Computed values

| crystal | system | method | remark | mean energy of the majority-spin Ti d level in the conduction band (above the valence band edge) [eV] | bottom of the majority-spin Ti d level in the conduction band (above the valence band edge) [eV] | top of the majority-spin Ti d level in the conduction band (above the valence band edge) [eV] | filling of the majority-spin Ti d level in the conduction band [%] | share on Ti of the majority-spin Ti d level in the conduction band [%] |
|---|---|---|---|---|---|---|---|---|
| GaAs:Ti (F-43m, N_Ti = 6.9×10²⁰ cm⁻³, 3.12% of Ga sites) | periodic doping, neutral charge state, lattice vectors held at pristine r2SCAN values, -42m symmetry at the dopant, SOC off | TASK on r2SCAN geometries | not checked against measurements; another form is close in energy, and other methods may prefer it | 2.04 | 1.66 | 2.32 | 0.0 | 63 |